[r²SCAN + T-matrix and Boltzmann transport] cubic diamond (carbon), Ar interstitial, neutral, 1e20 defects/cm³ (remark: this method missed its lab check): lattice contribution to thermal conductivity at 300 K including boundary scattering with Lb = 20 nm = 58.9 W/mK, lattice contribution to thermal conductivity at 300 K including boundary scattering with Lb = 100 nm = 147 W/mK, lattice contribution to thermal conductivity at 300 K including boundary scattering with Lb = 1000 nm = 276 W/mK